Simulation summary

1. Pb6Se2STe3 [Cm, no. 8]: r²SCAN ΔE_mix vs. Cm Pb2SeTe and Cm Pb2STe -0.781 meV per atom